Computed values

1. Ti3NbC2N2 in Cmmm, neutral Ti vacancy (next to 2 C and 4 N), 32-atom cell, from the pure elements: LDA (remark: doubtful: it includes the strain energy of another functional's geometry) E_form 4.98 eV